{"formula": "low-density non-crystalline InGaZnO₄ (mass density 4.75 g/cm³)", "case": "O atom (bonded to 2 Ga and 1 Zn; 3.80 Å from the defect) at an O vacancy (charge +2; the missing O was bonded to 2 In, 1 Ga and 1 Zn; nearest metals Ga at 2.1 Å, In at 2.2 Å, In at 2.7 Å, Zn at 2.9 Å and Ga at 3.1 Å)", "xc": "r2SCAN meta-GGA", "remark": "such values missed their lab check; a learned potential made the glass; includes a lasting rearrangement of the glass", "quadrupole coupling C_Q of ¹⁷O [MHz]": 5.41, "field-gradient asymmetry η": 0.87}